Computed values

| Formula | Symmetry | Method | Result |
|---|---|---|---|
| Ba2Ag2ZnO2Se2 | Cmce | DFT (r2SCAN) | electron DOS mass mde 0.28 m₀; effective DOS Nc (T = 300 K) 3.8e+18 per cm³; spacing of the two lowest CBs 1.16 eV; effective hole mass 0.94 m₀; density of states effective mass of holes 2.2 m₀; NV (300 K) 8e+19 per cm³ |
| Tl2Cr2US6 | C2/m | DFT (r2SCAN) | electron DOS mass mde 1.7 m₀; effective DOS Nc (T = 300 K) 5.7e+19 per cm³; ΔE to next CB (same spin) 0.07 eV; effective hole mass 4.3 m₀; density of states effective mass of holes 4.4 m₀; NV (300 K) 2.3e+20 per cm³ |